{"compound": "amorphous SiO₂ film surface with an areal OH density of 4.1/nm²", "system": "methoxo(methyl)bis(methylcyclopentadienyl)hafnium adsorbed, 1.45 nm² cell, gas at 10 Pa", "method": "transition-state theory on r²SCAN+rVV10", "remark": "not checked against measurements; one patch of a glass that a learned potential made; the reference surface relaxed to a lower form; the slab has a lower form", "log10 of the equilibrium site occupancy (fraction of sites) by the intact molecule at 250 °C, neglecting reactions": -1.9}